Calculated properties

According to transition-state theory on HSE06-D3(BJ)//r2SCAN+rVV10, MoCl5 adsorbed on a full inhibitor layer of (dimethylamino)trimethylsilane (bound by SiMe3(NMe2) + H* → SiC3H9* + C2H7N; 2.5 per nm²), less one molecule per cell, on a-HfO2 with a surface OH coverage of 6.7 per nm² (slab cell with a surface area of 1.19 nm²) (remark: not checked against measurements; one patch of a glass that a learned potential made; with estimated vibrations) has an Arrhenius activation energy of molecular desorption at 400 °C of 2.55 eV, a log10 of the rate constant for non-dissociative desorption in s⁻¹ at 250 °C of -5.5, a log10 of the rate constant for non-dissociative desorption in s⁻¹ at 400 °C of 0.0 and a log10 of the rate constant for non-dissociative desorption in s⁻¹ at 550 °C of 3.4.
At the HSE06 (relaxed in HSE06) + transition-state theory with r2SCAN prefactors level, V_O in a-In-Ga-Zn-O (In:Ga:Zn = 1:2:1) (independent structural model 6 with 171 atoms) (remark: a learned potential made the glass; not checked against measurements) shows a log10 D_eff [cm²/s] (T = 100 °C, EF = CBM, trapping at q = 0) of -21.7, a log10 D_eff [cm²/s] (T = 200 °C, EF = CBM, trapping at q = 0) of -17.2, a log10 D_eff [cm²/s] (T = 300 °C, EF = CBM, trapping at q = 0) of -14.3 and a log10 D_eff [cm²/s] (T = 400 °C, EF = CBM, trapping at q = 0) of -12.3.
At the r2SCAN with a full core hole level, an O atom (neighbours Zn at 1.99 Å (which has 4 O), Zn at 2.04 Å (5 O), Zn at 2.05 Å (5 O), In at 2.14 Å (5 O); 3.56 Å from the defect) at an O vacancy (charge 0; the missing O was bonded to 2 In and 2 Zn; nearest metals In at 1.7 Å, Zn at 2.3 Å, In at 2.5 Å, Zn at 2.6 Å and Zn at 3.1 Å) in amorphous In-Zn oxide (In:Zn = 1:3) (1 eV broadening, energy scale calibrated to ZnO's measured peak) (remark: such values missed their lab check; a learned potential made the glass; it may ionize in a larger cell; includes a lasting rearrangement of the glass) shows an onset energy of the oxygen K-edge NEXAFS spectrum at the 0.25 Mb level of 531.58 eV, an O K-edge absorption centroid position in the 528–548 eV window of 538.39 eV and a photon energy at the only peak of the oxygen K-edge X-ray absorption spectrum of 537.0 eV.
According to PBEsol, a melt-quenched Ti2ON film of about 10 Å thickness between two fcc Cu(111) crystals (selected as lowest-energy of 3 small samples, stacking from the bottom, close-packed rows parallel, aligned leads) (remark: the same calculation in r2SCAN missed its lab check; a learned potential made the glass) has a lowest unrelaxed work of separation among the cuts of 2.88 J m⁻², a relaxed separation work at the cut weakest under rigid separation of 1.81 J m⁻², a rigid work of separation between the lower Cu and the Ti2ON of 2.88 J m⁻² and an unrelaxed work of separation of the Ti2ON/upper Cu interface of 2.99 J m⁻².
At the LAK ΔSCF on r2SCAN geometries level, an In atom (with a share of the trapped electrons; neighbours O at 2.16, 2.18, 2.21 and 2.37 Å; nearest metal In at 2.92 Å; 2.87 Å from the defect) at interstitial H (charge -1; as a hydroxyl; nearest metals Ga at 2.4 Å, In at 2.8 Å, In at 2.9 Å, In at 3.1 Å and Ga at 3.1 Å) in amorphous mixed oxide of indium, gallium and zinc in the atomic proportions 3:2:1 (remark: not checked against measurements; a learned potential made the glass; metals trap two of the electrons, and in HSE06 such forms are almost never as stable as charge +1; includes a lasting rearrangement of the glass; without the cell's charged background, about 0.2 eV higher per unit of positive charge) shows an indium 3d core-level binding energy minus its mean value in the film without defects of -0.20 eV.
According to r2SCAN+rVV10, HfI4 adsorbed on a full inhibitor layer of ethanol (bound by EtOH → C2H5O* + ½ H2; 6.7 per nm²) on clean (110) facet of W (slab cell with a surface area of 1.48 nm²) (remark: not checked against measurements) has an energy of molecular adsorption, with negative values meaning bound of -0.61 eV.
According to r2SCAN + T-matrix and Boltzmann transport, the lithium interstitial (Li_i) in zinc-blende Ge0.5Si0.5 (ordered approximant, net defect charge +1 e, 1×10²⁶ defects/m³, e-ph scattering omitted) (remark: this method missed its lab check on dopants that give free carriers; the real, disordered material conducts heat much less well) has a phonon thermal conductivity kph at 300 K for a Casimir length of 20 nm of 9.26 W m⁻¹ K⁻¹, a phonon thermal conductivity kph at 300 K for a Casimir length of 100 nm of 24.0 W m⁻¹ K⁻¹ and a phonon thermal conductivity kph at 300 K for a Casimir length of 1000 nm of 57.9 W m⁻¹ K⁻¹.
According to transition-state theory on rev-vdW-DF2//r2SCAN+rVV10, the reaction Ru(EtCp)2 → C14H17Ru* + H* (dissociative adsorption) on unpassivated Ru(0001) surface (lateral cell area of 1.01 nm²) (remark: r2SCAN+rVV10 missed its lab check on barriers; crowded by its periodic images) has a log10[k(100 °C)/s⁻¹], starting from the adsorbed state of 2.7, a log10[k(200 °C)/s⁻¹], starting from the adsorbed state of 4.8, a log10[k(300 °C)/s⁻¹], starting from the adsorbed state of 6.2 and a log10[k(400 °C)/s⁻¹], starting from the adsorbed state of 7.2.
At the HSE06 (partly with r2SCAN force constants) + T-matrix and Boltzmann transport level, gold substituting for carbon (Au_C) in 4H-SiC (polytype 4H, site C_h, q = +3, N_def = 1E20 cm^-3, T = 300 K, BTE-RTA, carrier scattering excluded) (remark: the same calculation in r2SCAN missed its lab check on dopants that give free carriers; the defect's scattering is probably a little low; from a small supercell, whose images affect the defect strongly) shows a frequency up to which the spectral thermal conductivity integrates to 50% of κ_lat of 5.4 THz and a phonon mean free path at 50% cumulative thermal conductivity of 180 nm.
At the LDA level, Hf0.5Zr0.5O2:(Nb,N) in the polar Pca2₁ phase, 6.25% cation-site Nb and 3.12% anion-site N (stress-free, one SQS (Hf15Zr15Nb2O62N2), homogeneous switching, polar layers become spacers and spacers become polar) (remark: not checked against measurements) shows an energy of the switched state relative to the initial state, with the dopant sites unchanged of 4.8 meV per formula unit and a c-axis spontaneous polarization, half the polarization change on switching of 57.9 μC cm⁻².
According to DD-PBE0 on HSE06 geometries, the tin-nitrogen pair (Sn_Ga–N_O) in InGaZnO4 (space group P2/m, #10) (Ga and Zn ordered in rows, charge +1, spin 1/2, on the O site with 2 Ga and 2 Zn at a mean 2.03 Å, about C1 symmetry, nucleus: In with 6 O at 2.13 to 2.25 Å, 3.31 Å from the atom with the most spin) has a quadrupolar coupling constant CQ of ¹¹⁵In of 161 MHz and a ∫(ρ↑ − ρ↓) dV over the atom's Voronoi cell of -0.002 electrons.
At the scalar-relativistic r2SCAN level, an isolated pair of neutral Fe and Ni atoms (lowest electronic state found, spin-unrestricted) (remark: spin-contaminated, so the true ground state's may differ) shows an excess of α over β electrons at an interatomic distance of 0.3 Å of 2, an excess of α over β electrons at an interatomic distance of 0.5 Å of 2 and an excess of α over β electrons at an interatomic distance of 1.1 Å of 2.
According to ωB97M-V//ωB97X-D3(BJ), gaseous FeI(CO)2 (name: dicarbonyliodoiron) (remark: spin-contaminated) has an energy change on structural relaxation of the anion after vertical electron attachment of -0.46 eV.
According to r²SCAN, N on O's site near the interface of amorphous Al2O3 on bixbyite In2O3(001) (0.1 Å into the bixbyite In2O3 from interface 1) (remark: one site in one model; includes a wider rearrangement of the stack; the same calculation in HSE06 missed its lab check) has a +3/+2 transition level above the VBM of bixbyite In2O3 of 0.76 eV, a +3/0 transition level above the VBM of bixbyite In2O3 of 0.71 eV and a +2/0 transition level above the VBM of bixbyite In2O3 of 0.68 eV.
At the DLPNO-CCSD(T)/CBS//B3LYP-D4 plus ωB97M-V/SMD solvation with no outer waters level, the displacement of 2 H2O from aqueous [Sc(H2O)7]³⁺ by one C2H4NO2⁻ anion to form [Sc(C2H5NO2)(OH)(H2O)4]²⁺ (ligand, in any protonation state: glycinate) (remark: the same calculation in ωB97M-V/SMD missed its lab check; the method's mean absolute error on like measurements is 9.5 log units) shows a log10 K_assoc at T = 25 °C of 18.4.
According to LAK on r2SCAN geometries, an O atom (bonded to 4 Ga at 1.94 to 2.04 Å) in amorphous Ga2O3 (a-Ga2O3) (defect-free quenched configuration #4) (remark: such values missed their lab check; a learned potential made the glass) has a ¹⁷O NMR quadrupolar coupling parameter C_Q of 2.28 MHz.
According to HSE06 ΔSCF on r2SCAN+rVV10 geometries, an S atom (bonded to 3 O and C) of intact adsorbed MeSO3H on dried amorphous SiO2, with strained, exposed Si and 1.4 free OH per nm² (coverage 0.69 per nm²) (remark: its lab check passed, but had no case like this; one small patch, and a learned potential made the glass; the surface is metastable, as it has a lower form; at best metastable, as a reacted form is lower) has a S 2p3/2 core-level binding energy (CLBE, from the surface's pre-adsorption vacuum level, aligned to one measured peak) of 175.99 eV.
According to rev-vdW-DF2//r2SCAN+rVV10, initially bare Cu(100), after adsorbing 7.9 N per nm² (1.01 nm² cell) (remark: r2SCAN+rVV10 missed its lab check on level shifts) has a surface work function of 4.90 eV and a ΔΦ relative to the unmodified surface of 0.14 eV.
According to r2SCAN ΔSCF on r2SCAN+rVV10 geometries, a surface Co atom (bonded to 9 Co, and to Cl of the adsorbate; 0.1 Å above the adsorbate-free surface's top heavy atom; one of 6 alike) beside intact adsorbed MoCl5 on uncovered (0001) face of cobalt (at a coverage of 1.19/nm²) (remark: its lab check passed, but had no case like this; at best metastable, as a reacted form is lower; about the mean of a spin-split line) has a Co 2p3/2 binding energy shift relative to the substrate peak of -0.20 eV, a Co 2p3/2 initial-state shift vs. the substrate line of -0.18 eV and a final-state contribution to the Co 2p3/2 core-level shift relative to the substrate peak of -0.02 eV.
According to PBEsol, Y5Ni2Bi (space group I4/mcm, #140) (structure optimized with r2SCAN) has an areal ballistic conductance for transport normal to the (001) plane of 0.276 ×10¹⁵ S/m², an areal ballistic conductance for transport normal to the (100) plane of 0.275 ×10¹⁵ S/m², an areal ballistic conductance for transport normal to the (110) plane of 0.260 ×10¹⁵ S/m², an areal ballistic conductance for transport normal to the (101) plane of 0.287 ×10¹⁵ S/m² and an areal ballistic conductance for transport normal to the (111) plane of 0.274 ×10¹⁵ S/m².
According to scalar-relativistic r2SCAN, an isolated H⁰–Ar⁰ atom pair (most stable electronic state found) has an energy of the HOMO with the atoms 0.05 Å apart of -2.54 eV, an energy of the HOMO with the atoms 0.07 Å apart of -2.54 eV, an energy of the HOMO with the atoms 0.1 Å apart of -2.54 eV, an energy of the HOMO with the atoms 0.125 Å apart of -2.54 eV, an energy of the HOMO with the atoms 0.15 Å apart of -2.54 eV and an energy of the HOMO with the atoms 0.2 Å apart of -2.54 eV.
At the optB88-vdW//rev-vdW-DF2 level, the surface reaction SiH3SiH2SiH2* → SiH3SiH2* + SiH2* on the Si termination of TiSi(210) indexed with b < c < a (remark: not checked against measurements; an adsorbate has partly split) shows an energy of reaction with all species adsorbed separately of -0.16 eV.
At the HSE06 level, potassium on a lattice site (K_Ge) in Ge (remark: a further charge may be stable; this method missed its lab check) shows a highest stable charge state of 0.00 e.
According to r²SCAN, the midpoint of the 1/6[11-2](111) slip path in a random fcc Ir0.5Rh0.5 alloy (solute atoms not allowed to segregate) (remark: not checked against measurements) has a GSFE of 599 mJ/m².
According to HSE06 ΔSCF on r2SCAN geometries, an O atom (neighbours In at 2.09 Å (which has 5 O), In at 2.13 Å (4 O), Zn at 2.17 Å (4 O), In at 2.39 Å (5 O); 1.39 Å from the defect) at an O vacancy (charge +2; the missing O was bonded to 4 In; nearest metals In at 2.1 Å, In at 2.4 Å, In at 2.6 Å, In at 2.6 Å and Zn at 3.4 Å) in amorphous In-Ga-Zn oxide (In:Ga:Zn = 10:1:1) (remark: not checked against measurements; a learned potential made the glass; without the cell's charged background, about 0.2 eV higher per unit of positive charge) has an oxygen 1s core-level binding energy minus its mean value in the film without defects of 1.19 eV.
At the ωB97M-V/SMD//B3LYP-D4 with 12 explicit outer waters level, [Sr(OH)(H2O)7]+ in aqueous media (SAPR-8, S = 0) shows an average combined charge of the outer solvating waters in the intrinsic atomic orbital scheme of 0.18 e.
According to r2SCAN + Kubo-Greenwood on PBEsol geometries, antisite disorder in CoSi (space group P2_13, #198) (long-range order parameter 0.50, where 1 is ordered and 0 random, begun with parallel moments, atoms at rest, averaged over directions) (remark: not checked against measurements; the true value may be far higher, owing to localization; the lattice partly rebuilt itself on relaxing; a cell changed shape, which a film might not allow; not fully relaxed; this functional tends to overestimate metals' moments) has a ρ0↑ (↑ = spin parallel to the starting moments) of 530 μΩ-cm and a spin-resolved residual resistivity for spin opposite to the starting magnetization of 890 μΩ-cm.
At the r²SCAN level, the Σ9 (771)/(-5-57)[1-10] asymmetric tilt grain boundary in fcc Rh (remark: this method missed its lab check) shows an excess energy of the grain boundary per unit area of 1.287 J m⁻² and an excess volume divided by interface area, δV of 0.27 angstrom.
At the r2SCAN+rVV10 level, a free-standing (100) film of 3 cation layers cut from tetragonal (P42/nmc) ZrO2 (indexed on a 3.6 × 3.6 × 5.2 Å cell, bare) (remark: not checked against measurements; the film left that phase as it relaxed, and what it became depends on the search) shows a ⟨d_bond⟩ in cation layer 1 from the higher-E_vac face of 2.052 angstrom, a ⟨d_bond⟩ in cation layer 2 from the higher-E_vac face of 2.085 angstrom and a ⟨d_bond⟩ in cation layer 3 from the higher-E_vac face of 2.044 angstrom.
At the r2SCAN+rVV10 level, Mo(CO)6 adsorbed on Si(111), with one H on each top Si atom (coverage 0.87 per nm², intact) shows a net Bader charge of the adsorbate of -0.03 e and a vacuum energy level shift on adsorption of -0.03 eV.
At the r²SCAN level, bcc Mo Σ5 (210)[001] symmetrical tilt grain boundary with P impurity (A = 0.89 nm² per solute) (remark: only its sign was checked against measurements) shows a Rice-Wang change in work of separation per solute atom, solute at its most stable site on either fracture surface (negative if embrittling) of -0.93 eV and a ΔW_sep (solute at its lowest-energy fracture-surface site) of -0.17 J m⁻².
At the ωB97M-V//r2SCAN+rVV10 level, the reaction Ca* + NH3(g) → Ca(NH3)* at a top Ca atom (originally bonded to 7 F) on CaF2(111) surface (A = 1.52 nm² per surface cell) (remark: not checked against measurements) shows a reaction energy ΔE for taking up the ligand of -0.61 eV.